Compound & Functional & Remark & Reaction energy (each species adsorbed separately) [eV] \\
\hline
the reaction CH3CH2CH3* → CH3CH2CH2* + H* on Mo(321) & r²SCAN+rVV10//rev-vdW-DF2 & not checked against measurements & -0.97 \\
the reaction CH3C(CH)CHC(CH3)CH2O* + O* → CH3C(C)CHC(CH3)CH2O* + OH* on Ru(0001) & r²SCAN+rVV10//rev-vdW-DF2 & not checked against measurements & 0.37 \\